Computed values

At the PBEsol + Landauer transport level, Mn at the Σ11 (113)[1-10] symmetric tilt grain boundary in fcc Rh (substituting for Rh, 2.78 solute atoms per nm²) (remark: the same calculation in r2SCAN missed its lab check on pure metals' clean boundaries; what a magnetic solute adds depends strongly on the functional; may not be converged) shows a spin-up channel area-specific resistance of 0.463 fΩ m² and a spin-resolved specific resistance (spin down) of 0.623 fΩ m². According to r²SCAN, the asymmetric 35.4° grain boundary (1 -4 1)/(-11 -4 5) (Σ27) in bcc W (remark: not checked against measurements) has a grain boundary formation energy of 2.85 J m-2. According to rev-vdW-DF2, the band of the antisymmetric C-H stretch of CH3 bonded to Si (the lower in wavenumber of 2 such; 2 modes per cell) at the reacting site after the step SiMe3(NMe2) → SiMe3* + NMe2* on bare AlN(10-10) (0.9 nm² cell) (remark: not checked against measurements; the product may have lower forms) has an absolute IR intensity A per cell (E-field perpendicular to the surface) of 2.3 km/mol. According to HSE06 on r²SCAN+rVV10 geometries, a free-standing (101) film of 8 cation layers cut from polar orthorhombic (Pca21) ZrO2 (polar axis c, at +3% biaxial strain, bare) (remark: not checked against measurements; it may have no barrier to the lower form; only metastable; the k-mesh can miss a band edge) has an ionisation potential at the positive polar surface of 6.04 eV, an ionization potential of the negatively polarized surface of 7.01 eV, an E_vac − E_CBM at the positive polar face of 1.51 eV, a P− surface electron affinity of 2.49 eV and a calculated band gap Eg (counting any surface states) of 4.52 eV. At the r²SCAN level, the Al vacancy on Al/Cu-terminated D513 Cu2Al3(11-20) (ideal cut) (remark: not checked against measurements; this ideal face wouldn't be stable in equilibrium) shows an effective formation energy E_f,eff at T = 300 °C, referenced to the stoichiometric bulk of 0.85 eV. According to transition-state theory on r²SCAN+rVV10, bis(dimethylamino)dimethylsilane adsorbed on TiN(111), with a full layer of O in the places of the next N, and H on one O in three (0.93 nm² cell) (remark: not checked against measurements) has an activation energy of non-dissociative desorption at 250 °C (Arrhenius) of 1.13 eV, a log10 A (s⁻¹), molecular desorption, 250 °C of 18.8, a log10[k_des,mol (s⁻¹)] at 150 °C of 5.3, a log10[k_des,mol (s⁻¹)] at 250 °C of 7.9, a log10[k_des,mol (s⁻¹)] at 350 °C of 9.6 and a log10[k_des,mol (s⁻¹)] at 450 °C of 10.9. According to r²SCAN-D4//ωB97X-D3(BJ), the gas-phase dissociation MoCl3(OMe) → MoCl3 + OCH3 (remark: not checked against measurements) has a bond cleavage energy at 0 K of 3.32 eV. At the r²SCAN (VASP) level, aluminum replacing indium at the intrinsic stacking fault on the (111) plane in InP (space group F-43m, no. 216) (q = 0) (remark: not checked against measurements; no larger than its uncertainty) shows a change in the fault energy per 1% of sites (of the In sites, estimated for a dilute random solution) of 0.0 mJ/m².